crystal, system, theory, remark, result
H-terminated Si(100)-(2×1) (one H per dimer atom), "band of the bend of CH bonded to two C and Ru (mixed with the skeletal bend at CH bonded to two C and Ru; the 6th highest in wavenumber of 6 such; 5 modes per cell) at the reacting site after the step Si-H* + RuCp2 → Si-Ru(C5H5)* + CpH, 1.2 nm² supercell", r²SCAN+rVV10, the product may have lower forms, ω_harm (intensity-weighted mean) 830 cm^-1; harmonic vibrational frequency upon H-to-D isotopic substitution 656 cm^-1
a-SiO2 (4.1 OH/nm²), "band of the Hf-N stretch of N bonded to two C and Hf (mixed with the skeletal bend at N bonded to two C and Hf; the lower in wavenumber of 2 such; one mode per cell) at the reacting site before the step O-H* + O-Hf(C5H5)(NMe2)2* → (O)2Hf(C5H5)(NMe2)* + HNMe2 (earlier: HfCp(NMe2)3 binds at O-H and loses NMe2 as HNMe2), 1.5 nm² supercell", r²SCAN+rVV10, "such values missed their lab check in r2SCAN+rVV10; one small patch, and a learned potential made the glass", ν̃_harm 509 cm^-1; harmonic vibrational frequency upon H-to-D isotopic substitution 452 cm^-1